{"formula": "GaInTe", "sg": "P3m1", "case": "under uniaxial strain of +2% in the [0001] direction", "xc": "vdW-DF3-opt2", "mean atomic volume [Å³/atom]": 28.0}